* AlB$_{3}$N$_{4}$ (Pm, No. 6), neutral B vacancy (V$_\text{B}$) (site 1 of 3), supercell of 32 atoms: rev-vdW-DF2 (remark: doubtful: the moment doesn't fit the electron count, so bands are partly filled on this k-mesh) total magnetic moment per cell 2.871 μ_B, largest on-site spin moment 0.381 μ_B
* Ga$_{2}$Al$_{2}$As$_{3}$P (Pm, No. 6), Fe at the Ga position (Fe$_\text{Ga}$) (next to 2 As and 2 P), substituted fraction x = 1/8: GGA-PBEsol (remark: doubtful: the moment doesn't fit the electron count, so bands are partly filled on this k-mesh) total magnetic moment per cell 4.787 μ_B, largest on-site spin moment 3.261 μ_B
* CaCdBi4O12 (Pm), neutral Bi vacancy (site 1 of 2), 36-atom cell: GGA-PBEsol total magnetic moment per cell 5 μ_B, largest on-site spin moment 0.615 μ_B
* Al$_{3}$BSb$_{2}$As$_{2}$ (Pmm2, No. 25), Ge at the B position (Ge$_\text{B}$), substituted fraction x = 1/4: DFT-LDA (remark: doubtful) total magnetic moment per cell 0.258 μ_B, largest on-site spin moment 0.059 μ_B
* wurtzite AlAs, neutral Al on the As site (Al$_\text{As}$), supercell of 72 atoms: HSEsol (remark: doubtful) total magnetic moment per cell 2 μ_B, largest on-site spin moment 0.173 μ_B
* PbPTe$_{3}$, S at the P position (S$_\text{P}$) in a sheet, substituted fraction x = 1/6: r²SCAN (remark: doubtful) total magnetic moment per cell 0.500 μ_B, largest on-site spin moment 0.066 μ_B
* rutile MgF$_{2}$, O at the F position (O$_\text{F}$), biaxial ε$_{∥}$ = -2.4% on (001), 25% O: GGA-PBEsol total magnetic moment per cell 1 μ_B, largest on-site spin moment 0.712 μ_B
* SbBr$_{3}$ (R$\bar{3}$, No. 148), Sn at the Sb position (Sn$_\text{Sb}$), substituted fraction x = 1/8: PBE+D3(BJ) total magnetic moment per cell 0.996 μ_B, largest on-site spin moment 0.264 μ_B
* Sr$_{2}$TiGeO$_{6}$ (Fm$\bar{3}$m, No. 225), N at the O position (N$_\text{O}$), substituted fraction x = 1/24: r²SCAN total magnetic moment per cell 1 μ_B, largest on-site spin moment 0.491 μ_B
* Sn$_{3}$N$_{4}$ (I4$_{1}$/amd, No. 141), Al at the Sn position (Al$_\text{Sn}$) (4-fold site), substituted fraction x = 1/12: GGA-PBE (remark: doubtful) total magnetic moment per cell 0.943 μ_B
* CaPbF$_{4}$ (P2$_{1}$/m, No. 11), O at the F position (O$_\text{F}$) (site 1 of 4), O doping level: 12.5%: PBE+D3 total magnetic moment per cell 0.989 μ_B, largest on-site spin moment 0.398 μ_B
* monoclinic HfO$_{2}$, neutral Hf vacancy (V$_\text{Hf}$), supercell of 24 atoms: RPBE total magnetic moment per cell 4 μ_B, largest on-site spin moment 0.693 μ_B